When Cr3W6Mo2 (space group C2/m) is calculated with PET-OMat-S (machine-learned potential), the volume is 15.0 Å3/atom.
We ran DFT (LDA) on C₄H₁₀Se (space group P1, triclinic) (+1.5% isotropic strain within the (010) plane) (remark: doubtful) and found that its CBM effective mass is 0.94 m0.
We ran DFT-HSE06 on CdGa₄As₄Se (space group R3m, rhombohedral) (under uniaxial strain of +3% in the [112̄0] direction) and found that its calculated bandgap energy is 0.95 eV.
When sodium chromium fluoride (Na₂CrF₆) (space group P3̄, trigonal) is calculated with PBE+U, the unit cell dimension a is 9.623 Å and the c is 4.668 Å.